| crystal | case | theory | remark | result |
|---|---|---|---|---|
| bare amorphous HfO₂ surface | reaction Hf(OtBu)4 → Hf(OtBu)3* + OtBu* (Hf(OtBu)4 = tetrakis(tert-butoxo)hafnium), 1.19 nm² periodic slab model | r2SCAN+rVV10 | one patch of a glass that a learned potential made | length of the new Hf-O bond in the product (shorter of two) 1.94 Å; length of the new Hf-O bond in the product (longer of two) 2.00 Å |
| SiO₂ (amorphous, dried, strained exposed Si, 1.4 free OH/nm²) | reaction O-H* + Hf(MeCp)2Me(OMe) → O-Hf(MeCp)2Me* + MeOH (Hf(MeCp)2Me(OMe) = methoxo(methyl)bis(methylcyclopentadienyl)hafnium), 1.45 nm² periodic slab model | r2SCAN+rVV10 | one patch of a glass that a learned potential made; the slab has a lower form | interatomic distance across the newly formed Hf–O bond in the relaxed product 1.99 Å |
| disordered RuO₂ layer on Ru(0001), with 3.8 OH per nm² (a model of ruthenium's native oxide) | reaction O-H* + Hf(NEtMe)4 → O-Hf(NEtMe)3* + HNEtMe (Hf(NEtMe)4 = tetrakis(ethylmethylamido)hafnium), 1.57 nm² periodic slab model | r2SCAN+rVV10 | one patch of a glass that a learned potential made | interatomic distance across the newly formed Hf–O bond in the relaxed product 2.00 Å |
| (0001)-oriented hexagonal La₂O₃ with a hydroxyl-terminated surface carrying 10.0 OH sites per nm² | reaction Hf(NMe2)4 → Hf(NMe2)3* + NMe2* (Hf(NMe2)4 = tetrakis(dimethylamido)hafnium), 1.20 nm² periodic slab model | r2SCAN+rVV10 | the slab has a lower form; the surface has many forms, and lower ones may exist | interatomic distance across the newly formed Hf–O bond in the relaxed product 2.11 Å; interatomic distance across the newly formed N–La bond in the relaxed product 2.59 Å |
| hydroxylated rutile SnO₂(110) with terminal and bridging OH at 4.7 and 4.7 per nm² respectively | reaction O-H* + Hf(NMe2)4 → O-Hf(NMe2)3* + HNMe2 (Hf(NMe2)4 = tetrakis(dimethylamido)hafnium), 1.29 nm² periodic slab model | r2SCAN+rVV10 | includes a surface proton's move; sensitive to the slab's thickness | interatomic distance across the newly formed Hf–O bond in the relaxed product 2.23 Å |